DFT results

1. homogeneous gas reaction in which NbCl5 and SiH(CH3)3 swap ligands to yield NbHCl4 and SiCl(CH3)3: transition-state theory with Eckart tunneling on PBE0-D3(BJ)//ωB97X-D3(BJ) (remark: not checked against measurements) log10 of the rate constant in cm³ molecule⁻¹ s⁻¹ (100 °C, high-pressure limit) -20.4, log10 of the rate constant in cm³ molecule⁻¹ s⁻¹ (200 °C, high-pressure limit) -19.2, log10 of the rate constant in cm³ molecule⁻¹ s⁻¹ (300 °C, high-pressure limit) -18.4, log10 of the rate constant in cm³ molecule⁻¹ s⁻¹ (400 °C, high-pressure limit) -17.8
2. gas-phase silylation reaction SiH3N(CH3)2 + SiH2Cl2 → CH3N(CH3)SiH2SiHCl2 + H2: transition-state theory with Eckart tunneling on CCSD(T)//ωB97X-D3(BJ) (remark: not checked against measurements) log10 of the rate constant in cm³ molecule⁻¹ s⁻¹ (100 °C, high-pressure limit) -47.7, log10 of the rate constant in cm³ molecule⁻¹ s⁻¹ (200 °C, high-pressure limit) -40.9, log10 of the rate constant in cm³ molecule⁻¹ s⁻¹ (300 °C, high-pressure limit) -36.4, log10 of the rate constant in cm³ molecule⁻¹ s⁻¹ (400 °C, high-pressure limit) -33.2